Calculated properties

## OH-terminated α-cristobalite SiO2(101) with 4.9 single Si-OH groups per nm², gain peak (mostly the antisymmetric N-C stretch of CH3 bonded to N) in the infrared difference spectrum (after less before, reacting groups only, field normal to the surface, 20 cm-1 line width) of the step Hf-O-H* + Zr(NMe2)4 → Hf-O-Zr(NMe2)3* + HNMe2 (earlier: HfCl4 binds at O-H and loses Cl as HCl, then H2O replaces the grafted group's Cl with OH, releasing HCl (three times)), cell covering 1.6 square nanometres
r²SCAN+rVV10 results
remark: such values missed their lab check in r2SCAN+rVV10; the product may have lower forms
harmonic wavenumber: 1179 cm-1